DFT results

## HfO₂ in the monoclinic P21/c phase, Nb substituting on 3.12% of cation sites and N on 1.56% of anion sites, zero external stress, random alloy modelled by one Hf₃₁NbO₆₃N SQS
r2SCAN+rVV10 results
remark: not checked against measurements
energy relative to the polar orthorhombic Pca2_1 phase: -48.1 meV per formula unit

## pair of neutral Mg and I atoms in vacuum, pair energy minus the sum of the isolated-atom energies, lowest state found
scalar-relativistic MP2 results
remark: not checked against measurements
pair potential V(r) at r = 0.5 Å: 1216.3 eV
pair potential V(r) at r = 0.6 Å: 718.4 eV
pair potential V(r) at r = 0.7 Å: 447.2 eV
pair potential V(r) at r = 0.8 Å: 276.3 eV
pair potential V(r) at r = 0.9 Å: 172.9 eV
pair potential V(r) at r = 1 Å: 111.6 eV

## pair of neutral C and Sr atoms in vacuum, lowest state found, head-on (180° c.m. scattering), c.m. energies
scalar-relativistic r2SCAN results
remark: not checked against measurements
distance of closest approach at 1 eV: 1.617 Å
distance of closest approach at 3 eV: 1.484 Å
distance of closest approach at 10 eV: 1.273 Å
distance of closest approach at 30 eV: 1.059 Å
distance of closest approach at 100 eV: 0.824 Å
distance of closest approach at 300 eV: 0.601 Å

## Cu solute at the fcc Al Σ7 (321)[1̄11] STGB, occupying Al lattice sites, 3.35 solutes per nm²
LAK + Landauer transport results
remark: the same calculation in r2SCAN missed its lab check on pure metals' clean boundaries; may not be converged
solute-induced increase in specific grain boundary resistance: 0.049 fΩ m²
resistance–area product (RA): 0.438 fΩ m²
mean reflection coefficient for electrons: 37.5 %
specific Landauer conductance (per unit area): 0.8561 ×10¹⁵ S/m²

## a-InGaZnO (In:Ga:Zn = 2:2:1), O atom (bonded to 2 In and 1 Ga; 2.63 Å from the defect) at interstitial H (charge -1; as H on metal; nearest metals Zn at 1.6 Å, In at 1.9 Å, In at 3.0 Å, Zn at 3.3 Å and Zn at 3.3 Å)
HSE06 on r2SCAN geometries results
remark: such values missed their lab check; a learned potential made the glass; usually not the lowest form at this charge; includes a lasting rearrangement of the glass
oxygen-17 quadrupolar coupling C_Q: 4.36 MHz

## hexagonal TaSi₂ (P6₂22, no. 180), V_Ta–F complex, vacancy creation plus F insertion beside 2 Si, HF dissociating to supply F and give off H₂, removed Ta at the pure element's chemical potential
r2SCAN results
remark: not checked against measurements
energy of solution ΔE_sol (ZPE not included): 4.73 eV
dissolution energy including zero-point vibrational energy: 4.67 eV

## Si–N bond cleavage by aqueous HF₂⁻ in the silicon nitride cluster model Si(NH₂)(OH)₂-N(SiH₃)₂, 3 additional explicit water molecules, 1 M etchant, associative mechanism
ωB97M-V/SMD//B3LYP-D4 results
remark: this method missed its lab check
electronic energy of the third intermediate (an adduct) with respect to the isolated reactants: -53.1 kJ/mol
E_el(TS4, Si–N cleavage) − E_el(separated reactants): -46.3 kJ/mol
electronic energy ΔE of the product complex referenced to the free reactants: -130.9 kJ/mol

## clean Ru(0001), reaction [C5H14NSi]* + Ru(EtCp)(dmpd) → dmpd* + [C5H14NSi]Ru(EtCp)* (Ru(EtCp)(dmpd) = (2,4-dimethylpentadienyl)(ethylcyclopentadienyl)ruthenium) at a full inhibitor layer of (dimethylamino)trimethylsilane (bound by SiMe3(NMe2) → SiC5H14N* + ½ H2; 1.9 per nm²), 1.57 nm² periodic slab, gas held at 10 Pa
transition-state theory on optB88-vdW//r2SCAN+rVV10 results
remark: not checked against measurements; from a constrained structure, not a true saddle; with estimated vibrations
lg(k/s⁻¹) for the reaction starting from the adsorbed state, 250 °C: -26.7

## a-ZrSiO₄, reaction Zr-O + H2O → Zr-OH + H-O of one molecule with one Zr-O bond, one typical bond, r(Zr–O) = 1.99 Å, CN(attacked Zr) = 8 O, CN(leaving O) = 1 Si + 1 Zr, θ at O = 160° relative to the bond
transition-state theory on r2SCAN+rVV10 results
remark: not checked against measurements; a learned potential made the glass; other bonds change too; the search is unsure in glasses with a metal; rough, as the saddle's unstable mode wasn't resolved; the attacked bond doesn't fully break; a higher saddle may lie on the way; no tunnelling or back reaction
log10 of the number of reactions per bond per second at 400 °C when equilibrated with the gas at 1 bar: -7.9
log10 of the number of reactions per bond per second at 900 °C when equilibrated with the gas at 1 bar: -2.6

## an isolated pair of neutral Ge and Br atoms, lowest electronic state found
scalar-relativistic r2SCAN results
HOMO energy at 1.2 Å: -2.48 eV
HOMO energy at 1.3 Å: -2.60 eV
HOMO energy at 1.4 Å: -2.74 eV
HOMO energy at 1.5 Å: -2.90 eV
HOMO energy at 1.6 Å: -3.07 eV
HOMO energy at 1.8 Å: -3.45 eV

## chlorine substituting for oxygen in amorphous In₂O₃, charge -1, as a chloride ion, with two electrons trapped near it, with Cl bonded to In at 2.55 Å, In at 2.61 Å, In at 2.71 Å
r2SCAN results
remark: a learned potential made the glass; in a larger cell the conduction band may take its electrons
highest harmonic LVM wavenumber of the defect in a rigid host: 279 1/cm
Bader charge q_Bader of that Cl: -0.67 e

## amorphous In-Ga-Zn oxide (In:Ga:Zn = 2:1:1), O atom (bonded to 2 In and 1 Zn; 3.76 Å from the defect) at an O vacancy holding one H (charge -1; as H on metal; the missing O was bonded to 2 In and 2 Zn; nearest metals Zn at 1.5 Å, Zn at 2.1 Å, In at 2.5 Å, In at 2.5 Å and In at 2.9 Å)
LAK on r2SCAN geometries results
remark: such values missed their lab check; a learned potential made the glass; it may ionize in a larger cell; metals trap two of the electrons, and in HSE06 such forms are almost never as stable as charge +1; includes a lasting rearrangement of the glass
oxygen-17 quadrupolar coupling C_Q: 2.67 MHz

## a-InGaZnO (In:Ga:Zn = 5:1:3), O atom (bonded to 3 In; 3.37 Å from the defect) at an O vacancy (charge 0; the missing O was bonded to 2 In and 2 Zn; nearest metals In at 1.4 Å, Zn at 1.8 Å, Zn at 2.6 Å, In at 2.6 Å and Zn at 3.1 Å)
r2SCAN results
remark: such values missed their lab check; a learned potential made the glass; the sign means little, as η is near 1
oxygen-17 quadrupolar coupling C_Q: -3.93 MHz
asymmetry parameter of the nuclear quadrupole interaction: 0.94

## (100)-oriented Si₀.₅Ge₀.₅ in the 2×1 dimer reconstruction with one chemisorbed H at every dimer atom, Cl atom (bonded to Zr; one of 4 alike) of intact adsorbed ZrCl4, at a coverage of 0.82/nm²
HSE06 ΔSCF on r2SCAN+rVV10 geometries results
remark: not checked against measurements; one random arrangement of the alloy
Cl 2p3/2 core-level shift (CLS) from the line of Cl bound to Zr in gas-phase ZrCl₄: -1.80 eV

## InGaZnO4 (P2/m), Li on Zn's site next to interstitial H, Ga and Zn ordered in rows, charge +1, spin 1/2, about C1 symmetry, nucleus: O with 2 Ga at 1.91 to 2.11 Å and 2 Zn at 1.97 to 2.02 Å, 2.65 Å from the atom with the most spin
DD-PBE0 on HSE06 geometries results
¹⁷O A_iso: -7.96 MHz
¹⁷O anisotropic HFCC A_aniso (A∥ = A_iso + 2A_aniso): -10.3 MHz
¹⁷O C_Q: -2.34 MHz
spin-up minus spin-down electron count in the atom's Voronoi cell: 0.056 electrons

## short-circuited Ru(0001)/Hf₀.₅Zr₀.₅O₂(111)/Ru(0001) capacitor with a polar Pca2_1 film, 6 cation planes thick, ordered alloy, hcp Ru strained to fit the film, abrupt single-domain model, polarization counted from cubic fluorite, with 1/2 O removed and 1/2 F added for each outermost cation at its top interface, at the bottom electrode
PBEsol on r2SCAN+rVV10 geometries results
remark: the same calculation in r2SCAN+rVV10 missed its lab check; includes any change in the interface's bonding
ferroelectric modulation of the electron barrier height (polarisation away from minus towards the electrode): -0.24 eV

## sapphire (Al₂O₃), O vacancy complexed with substitutional S on the O site, lowest-energy state along the hop path
PBEsol results
remark: a rival form or path lies close; not checked against measurements
relaxation volume of the defect with charge +2, electron chemical potential at the VBM: 15.4 Å^3
relaxation volume of the defect with charge +2, electron chemical potential at the CBM: 31.8 Å^3

## Mn ad-cluster of 6 atoms on W(110), not reacted with the substrate
r2SCAN+rVV10 results
remark: this method missed its lab check
energy of the heaped or upright form less the flat-lying form: 1.58 eV

## InP, substitutional Au on the In site, net spin moment: 2 μB for charge 0, 1 μB for charge -1
HISS + one-dimensional multiphonon theory with HSE06 coupling results
remark: the spin is unsure; from an extrapolated curve; other routes probably dominate; such values missed their lab check badly, and real capture can be far faster
hole trapping cross-section at 300 K, direct multiphonon mechanism, trap charge -1 before capture: 1.2e-16 cm²

## alpha-GeTe (R3m), Al on Ge's site, with the pure elements as reservoirs
rev-vdW-DF2 with HSE06 band edges results
remark: not checked against measurements
ΔH_f (E_F = E_VBM + E_g/2): -0.06 eV
defect charge state q (E_F at midgap): -1 e

## Ta_6 cluster supported on a MoS₂ monolayer
r2SCAN+rVV10 results
remark: this method missed its lab check; reactions weren't searched for, so a lower one may exist
energy of the configuration with broken surface bonds relative to the lowest-energy intact one: -2.04 eV

## the second transition state in the aqueous cleavage of the Si-O bond of SiF2-O in the ring SiF2O(SiH2O)2 (a cluster model of strained SiO2) by HF with H3O⁺, 3 further explicit waters, etchant at 1 mol/L, its parts already together, associative path; at this point: H transfer
ωB97M-V/SMD//B3LYP-D4 results
Wiberg bond order (WBO) of the silicon–oxygen bond to the leaving group: 0.44
charge of the central Si in Knizia's intrinsic atomic orbital scheme: 2.02 e
q_IAO(leaving O): -0.90 e

## formation of Al(N(CH₃)₂)3* and F* from Al(N(CH₃)₂)3F* on the Al₃Ti(110) slab terminated by Al atoms
r2SCAN+rVV10//rev-vdW-DF2 results
remark: the same calculation in rev-vdW-DF2 missed its lab check
forward barrier E_a,fwd, referenced to the adsorbed reactant: 0.58 eV

## gas-phase SH⁺ formation via e⁻ + TeH(SH) → TeH + SH⁺ + 2e⁻
B2GP-PLYP-D3(BJ)//ωB97X-D3(BJ) results
remark: not checked against measurements
thermochemical threshold at 0 K: 12.35 eV

## wurtzite Al₀.₇₅Sc₀.₂₅N containing 8.33 at.% boron relative to total cations, film orientation (0001), biaxial strain 0%, one Al₃₂Sc₁₂B₄N₄₈ SQS, switching path: uniform, via layered hexagonal
r2SCAN+rVV10 results
remark: not checked against measurements
polarization switching barrier: 206.0 meV per formula unit
ΔE between final and initial polarization states, E_final − E_initial, with dopants kept on their original sites: 10.4 meV per formula unit

## scandium-doped ZrO₂ in the polar Pca2_1 phase, Sc on 6.25% of cation sites with compensating V_O on 1.56% of O sites, (111) thin film, in-plane biaxial strain 0%, one Zr₃₀Sc₂O₆₃ quasirandom supercell, homogeneous ferroelectric switching with the path passing through the tetragonal polymorph
LDA results
remark: the same calculation in r2SCAN+rVV10 missed its lab check; real films switch at far lower fields
intrinsic coercive field from the maximum slope of the switching path, forward: 8.4 MV/cm
backward intrinsic coercive field (maximum-slope estimate from the switching path): 7.4 MV/cm

## the gas-phase dissociation Fe(CO)3(SMe2) → Fe(CO)2(SMe2) + CO
ωB97M-V//ωB97X-D3(BJ) results
remark: not checked against measurements; a ground state's spin is unsure
BDE at 0 K: 1.38 eV

## loss of one H atom from adsorbed SiHBr₃ to the surface, forming SiBr₃* and H*, on Si-terminated NbSi₂(101̄2)
harmonic transition-state theory on optB88-vdW//rev-vdW-DF2 results
remark: the same calculation in rev-vdW-DF2 missed its lab check on barriers; no saddle was found on the path
decadic logarithm of the forward rate coefficient in s⁻¹ at 200 °C: 12.8
decadic logarithm of the forward rate coefficient in s⁻¹ at 300 °C: 12.9
decadic logarithm of the forward rate coefficient in s⁻¹ at 400 °C: 13.0
common logarithm of the rate constant of the back reaction in s⁻¹ per site, at 300 °C and unit coverages: 3.9
log10 of the probability of reaction per surface impingement from the gas at 300 °C: -0.1

## amorphous SiO2, reaction Si-O + HCl → Si-Cl + H-O of one molecule with one Si-O bond, at one 1.62 Å bond picked as typical, with the attacked Si bonded to 4 O, and the leaving O to 2 Si at an angle of 140° to the bond
r2SCAN+rVV10 results
remark: a learned potential made the glass
ZPE correction to the energy of the reactant complex (relative to the isolated molecule and pristine glass): 0.03 eV

## the gas-phase reaction BiH2(NEt2) → BiH2(NHEt) + C2H4
CCSD(T)//PBE0-D3(BJ) results
remark: not checked against measurements
enthalpy of reaction at 298 K: 70.5 kJ/mol

## hexagonal ZnO (P6₃mc, no. 186), WZ, (112̄2)[1̄1̄23] shear loading, other σ_ij = 0
r2SCAN results
energy increase ΔE relative to the unsheared crystal at 21% shear strain: 69.5 meV/atom
energy increase ΔE relative to the unsheared crystal at 24.5% shear strain: 90.4 meV/atom
energy increase ΔE relative to the unsheared crystal at 26.2% shear strain: 100.8 meV/atom
energy increase ΔE relative to the unsheared crystal at 28% shear strain: 111.0 meV/atom

## reaction Rh(C2H4)2Cp(g) + SiHCl3(g) + 3/2 H2(g) → RhSi(s) + CpH(g) + 2 C2H4(g) + 3 HCl(g)
rev-vdW-DF2 results
remark: this method missed its lab check, putting depositions too far uphill
electronic energy of reaction: 0.94 eV
Gibbs free energy change at 200 °C for gaseous reactants and products each at 1 bar: -0.95 eV
Gibbs free energy change at 300 °C for gaseous reactants and products each at 1 bar: -1.33 eV
Gibbs free energy change at 400 °C for gaseous reactants and products each at 1 bar: -1.70 eV